Simulation summary

We ran vdW-DF2 on Sc3Hf2ZrRu6 [Immm] and found that its volume is 18 Å³ per atom. We ran r²SCAN on Zn<sub>4</sub>OTe<sub>3</sub> [P-43m, #215] (+3% biaxial strain parallel to (001)) and found that its volume is 24 Å³ per atom. We ran PET-MAD-S 1.6 (machine-learned potential) on Al4P3As [Amm2] and found that its volume is 21 Å³ per atom. When KTl<sub>2</sub>TaO<sub>4</sub> [Cm, #8] (-1% biaxial strain parallel to (001)) is calculated with r²SCAN, the volume is 21 Å³ per atom.